{"compound": "Bi3Te2Cl10", "space_group": "P-1", "method": "r2SCAN+rVV10", "effective electron mass along b* [m_e]": 11}
{"compound": "CsMgZnCl5", "space_group": "C2/c", "method": "r2SCAN+rVV10", "m_e* at 20° from a [m_e]": 0.49, "m_e* perpendicular to that axis [m_e]": 0.42}
{"compound": "Pb2Ti4O9F2", "space_group": "C2/m", "method": "r²SCAN", "electron effective mass along b [m_e]": 0.95, "effective mass m_n* for electrons 10° away from the c axis [m_e]": 5.2, "electron mass in a direction 10° away from the perpendicular to the b–c plane [m_e]": 28}
{"compound": "CaPdVO5", "space_group": "P-1", "method": "r²SCAN", "conduction-band effective mass along c [m_e]": 0.21, "electron effective mass at 18° from the b axis [m_e]": 22}